Calculated properties

[PBEsol] MoN2 [P63/mmc]: lowest optical phonon at the zone centre (negative if imaginary) = 161.8 cm⁻¹
[LDA] GaAlBAs3 [P3m1]: lowest optical phonon at the zone centre (negative if imaginary) = 58.51 cm⁻¹
[PBEsol] LiPtAuGa [F-43m]: lowest optical phonon at the zone centre (negative if imaginary) = 120.8 cm⁻¹
[r²SCAN] Hf3GeO8 [P-42m], on the lattice of Hf3ZrO8: lowest optical phonon at the zone centre (negative if imaginary) = 62.07 cm⁻¹, mean electronic relative permittivity = 4.611, long-wavelength refractive index (mean over directions) = 2.147, birefringence (extraordinary less ordinary index) = -0.002
[PBEsol] Sn3Si7 [R3m], -2.4% isotropic strain within the (0001) plane: lowest optical phonon at the zone centre (negative if imaginary) = 42.32 cm⁻¹
[WC] elpasolite Cs2LiLuCl6: lowest optical phonon at the zone centre (negative if imaginary) = 49.13 cm⁻¹
[PET-MAD-S 1.6 (machine-learned potential)] Ga6N2As3Sb [P3m1]: lowest optical phonon at the zone centre (negative if imaginary) = 36.30 cm⁻¹
[r²SCAN] rock-salt CdS [Fm-3m], +4.5% biaxial strain in the (001) plane: lowest optical phonon at the zone centre (negative if imaginary) = -39.45 cm⁻¹
[MACE-MPA-0 (machine-learned potential)] Ni4Cu3Al7 [P3m1]: lowest optical phonon at the zone centre (negative if imaginary) = 25.09 cm⁻¹
[SevenNet-l3i5 (machine-learned potential)] Hf3NbO8 [I-42m]: lowest optical phonon at the zone centre (negative if imaginary) = -50.96 cm⁻¹
[PBE] beta-GaAlO3 [C2/m], +3.6% biaxial strain in the (010) plane: lowest optical phonon at the zone centre (negative if imaginary) = 113.5 cm⁻¹
[MACE-MPA-0 (machine-learned potential)] WSSe, ultrathin sheet, biaxial in-plane strain ε = -0.75%: lowest optical phonon at the zone centre (negative if imaginary) = 177.4 cm⁻¹
[GFN1-xTB (tight binding)] hexagonal close-packed ruthenium metal: lowest optical phonon at the zone centre (negative if imaginary) = 157.2 cm⁻¹
[PBE] ScBi2AlO6 [P-6m2]: lowest optical phonon at the zone centre (negative if imaginary) = 44.65 cm⁻¹
[PET-OMat-S (machine-learned potential)] MgZn3O4 [Pmm2], -2% isotropic strain within the (001) plane: lowest optical phonon at the zone centre (negative if imaginary) = 90.11 cm⁻¹
[PBE] AlIn3Bi4 [P-43m]: lowest optical phonon at the zone centre (negative if imaginary) = 19.20 cm⁻¹
[PET-MAD-S 1.6 (machine-learned potential)] gold diantimonide [Fm-3m]: lowest optical phonon at the zone centre (negative if imaginary) = 81.13 cm⁻¹
[PBE] YScInN3 [P3m1], at the lattice parameters of YScGaN3: lowest optical phonon at the zone centre (negative if imaginary) = 123.2 cm⁻¹, mean electronic relative permittivity = 9.091
[MACE-MPA-0 (machine-learned potential)] lutetium hafnate pyrochlore: lowest optical phonon at the zone centre (negative if imaginary) = -34.36 cm⁻¹
[GFN1-xTB (tight binding)] SiGe [P3m1]: lowest optical phonon at the zone centre (negative if imaginary) = 56.98 cm⁻¹
[PBE] In3PAs2 [P3m1], -2% uniaxial deformation along [0001]: lowest optical phonon at the zone centre (negative if imaginary) = 35.85 cm⁻¹
[optB88-vdW] LiCuO2 [C2/m], external pressure of 10 GPa: lowest optical phonon at the zone centre (negative if imaginary) = 207.1 cm⁻¹
[MACE-MPA-0 (machine-learned potential)] PdCoSi2 [Pmn2_1]: lowest optical phonon at the zone centre (negative if imaginary) = 99.94 cm⁻¹
[PBE] NbV [Cmmm], +2.4% (010) biaxial strain, out-of-plane dimension fixed: lowest optical phonon at the zone centre (negative if imaginary) = 139.9 cm⁻¹
[PBE] aluminium tantalate [I-4m2], -3% isotropic strain within the (001) plane: lowest optical phonon at the zone centre (negative if imaginary) = 164.6 cm⁻¹, mean electronic relative permittivity = 4.415, long-wavelength refractive index (mean over directions) = 2.101, birefringence (extraordinary less ordinary index) = 0.031
[PBE] cassiterite (stannic oxide), -1.5% uniaxial deformation along [001]: lowest optical phonon at the zone centre (negative if imaginary) = 106.9 cm⁻¹
[r²SCAN] wolframite-type scandium orthotantalate [P2/c], -4.5% isotropic strain within the (001) plane: lowest optical phonon at the zone centre (negative if imaginary) = 117.0 cm⁻¹
[PBE] O3-type sodium cobalt oxide: lowest optical phonon at the zone centre (negative if imaginary) = 188.3 cm⁻¹
[Stillinger-Weber (force field)] tungsten disulphide, ultrathin sheet, uniaxial strain ε_xx = +4.5%, x ∥ shortest lattice vector: lowest optical phonon at the zone centre (negative if imaginary) = 273.1 cm⁻¹
[PBEsol] alpha-MoB2 [P6/mmm], -1% biaxial strain in the (0001) plane: lowest optical phonon at the zone centre (negative if imaginary) = 315.7 cm⁻¹
[PBE] TiMoRe2 [Fm-3m], -1% isotropic strain within the (110) plane: lowest optical phonon at the zone centre (negative if imaginary) = 175.2 cm⁻¹
[revPBE] platinum ditelluride, ultrathin sheet: lowest optical phonon at the zone centre (negative if imaginary) = 123.4 cm⁻¹